With HSE06 hybrid DFT, we obtain for Sb substituting for Ag (site 2 of 2) in AuAg2GeSe4 (space group I-4) (1 in 8) a substitution energy of -0.60 eV.
With PET-OMat-S (machine-learned potential), we obtain for Bi substituting for As in CaIn2As2O7 (space group R32) (1 in 6) a substitution energy of 0.22 eV.
With GGA-PBEsol, we obtain for Ge on the As site (site 3 of 7) in In4GaAl2As7 (space group #8) (1 in 21) a substitution energy of 1.32 eV.
With GGA-PBEsol, we obtain for Mo on the Ta site (next to 12 Co and 4 Ta) in ordered Ta0.75Nb0.25Co2 (space group #115) (1 in 6) a substitution energy of 0.73 eV.
With r2SCAN meta-GGA, we obtain for Bi on the Te site (site 2 of 3) in Pb6SSe2Te3 (space group #1) (1 in 6) (remark: doubtful: it includes the strain energy of another functional's geometry) a substitution energy of 1.73 eV.
With optB88-vdW, we obtain for Ag on the Ir site in Ca2La2Ir (space group #10) (1 in 6) (remark: doubtful: it includes the strain energy of another functional's geometry) a substitution energy of 1.72 eV.
With GGA-PBEsol, we obtain for Au substituting for Pd (site 2 of 2) in Pd2P2O7 (space group C2/c) (1 in 8) a substitution energy of 1.12 eV.
With OFR2, we obtain for Sb substituting for Mg in MgCu2SiS4 (space group Pmn21) (1 in 4) (remark: doubtful: it includes the strain energy of another functional's geometry) a substitution energy of 4.11 eV.
With r2SCAN+SOC, we obtain for Cd substituting for In in HfPdAgIn (space group F-43m) (1 in 8) (remark: doubtful) a substitution energy of 0.38 eV.
With DFT-LDA, we obtain for Ga on the Sn site in Hf6MnSn2 (space group #189) (1 in 6) (remark: doubtful: it includes the strain energy of another functional's geometry) a substitution energy of 0.01 eV.
Calculations on Ca on the Sr site in Sr3Ni4Cu4 (space group #121) (1 in 9) with PET-MAD-S 1.6 (machine-learned potential) yield a substitution energy of -0.11 eV.
With GGA-PBEsol, we obtain for Sn on the vanadium site in Rb2LiVS4 (space group #70) (1 in 4) a substitution energy of 3.01 eV.
Calculations on N on the O site in RbAgO2 (space group #15) (1 in 16) with r2SCAN meta-GGA yield a substitution energy of 3.65 eV.
With HSE06 hybrid DFT, we obtain for Hf on the Zr site in Ba2ScZrO6 (space group #225) (1 in 4) a substitution energy of -0.19 eV.
With r2SCAN+D3(BJ), we obtain for F on the O site (site 2 of 3) in BaO6Cl2 (space group #43) (1 in 24) a substitution energy of -1.25 eV.
With PET-MAD-S 1.6 (machine-learned potential), we obtain for Sc substituting for Al (site 3 of 4) in GaAl2N2P (space group P1) (1 in 8) a substitution energy of -1.43 eV.